Calculated properties

compound  symmetry  system  theory  remark  result
nickel tungstate  P2/c, no. 13  Al-on-W substitution (AlW), 25% Al doping  M06-2X  not the ground state  calculated energy of the lowest unoccupied state relative to the highest occupied state 4.093 eV; net magnetic moment of the simulation cell (spin only) 5 μB; largest single-site spin moment (m_max) 1.776 μB
RbMgSbBr6  P312, no. 149  Te-on-Br substitution (TeBr), 16.7% Te doping  AM05  -  calculated energy of the lowest unoccupied state relative to the highest occupied state 0.000 eV
Ga5N2PAs2  Cm  neutral As vacancy (site 2 of 2), 30-atom cell  hybrid DFT (HSE06)  doubtful: the moment doesn't fit the electron count, so bands are partly filled on this k-mesh  calculated energy of the lowest unoccupied state relative to the highest occupied state 0.000 eV; net magnetic moment of the simulation cell (spin only) 1.5 μB; largest single-site spin moment (m_max) 0.163 μB
Mo3GaSe3  P63/m, no. 176  Zn-on-Ga substitution (ZnGa), on 1 of 4 sublattice sites  DFT (LDA)  -  calculated energy of the lowest unoccupied state relative to the highest occupied state 0.000 eV
tantalum arsenide  I41md, no. 109  Sb-on-Ta substitution (SbTa), on 1 of 18 sublattice sites  hybrid DFT (HSE06)  -  calculated energy of the lowest unoccupied state relative to the highest occupied state 0.000 eV
chalcopyrite cadmium germanium arsenide  I-42d, no. 122  Se-on-Ge substitution (SeGe), 12.5% Se doping  r2SCAN-L  -  calculated energy of the lowest unoccupied state relative to the highest occupied state 0.096 eV
palmierite-type barium orthovanadate  -  As-on-O substitution (As_O) (5-fold site), on 1 of 16 sublattice sites  DD-r2SCANH  -  calculated energy of the lowest unoccupied state relative to the highest occupied state 2.340 eV; net magnetic moment of the simulation cell (spin only) 1 μB; largest single-site spin moment (m_max) 0.412 μB
Al7P3As4  R3m, no. 160  neutral Al on the As site (AlAs) (site 2 of 4), supercell size: 56 atoms  CAM-B3LYP  -  calculated energy of the lowest unoccupied state relative to the highest occupied state 0.000 eV
NaBa2Ni3O6  Fmmm, no. 69  -  hybrid DFT (HSE06)  -  calculated energy of the lowest unoccupied state relative to the highest occupied state 1.748 eV; largest single-site spin moment (m_max) 0.829 μB
ReSTe  F-43m, no. 216  Cu-on-Re substitution (CuRe), 25% Cu doping  hybrid DFT (HSE06)  -  calculated energy of the lowest unoccupied state relative to the highest occupied state 0.000 eV
Ti2VO5  C2/c, no. 15  Hf-on-Ti substitution (Hf_Ti), on 1 of 8 sublattice sites  DFT-PBEsol  doubtful: it relaxed to a cell whose proportions differ from the given one's by over 8%  calculated energy of the lowest unoccupied state relative to the highest occupied state 0.000 eV
In2Ga4As5Sb  C2, no. 5  Te-on-As substitution (TeAs) (site 1 of 3), on 1 of 10 sublattice sites  DFT (LDA)  -  calculated energy of the lowest unoccupied state relative to the highest occupied state 0.000 eV
SiN2  Pa-3  Nb substituting for Si, 1 in 16  DD-PBE0  -  calculated energy of the lowest unoccupied state relative to the highest occupied state 2.047 eV; net magnetic moment of the simulation cell (spin only) 1 μB; largest single-site spin moment (m_max) 0.765 μB
Hg3ZnSe2Te2  R3m  neutral Hg vacancy (site 3 of 3), 32-atom cell  hybrid DFT (HSE06)  -  calculated energy of the lowest unoccupied state relative to the highest occupied state 0.000 eV
VNbO4  Pmma, no. 51  Ta-on-Nb substitution (Ta_Nb), on 1 of 4 sublattice sites  hybrid DFT (HSE06)  -  calculated energy of the lowest unoccupied state relative to the highest occupied state 1.239 eV; net magnetic moment of the simulation cell (spin only) 8 μB; largest single-site spin moment (m_max) 1.789 μB
VGeO4  I-4, no. 82  -  hybrid DFT (HSE06)  -  calculated energy of the lowest unoccupied state relative to the highest occupied state 2.790 eV; largest single-site spin moment (m_max) 0.805 μB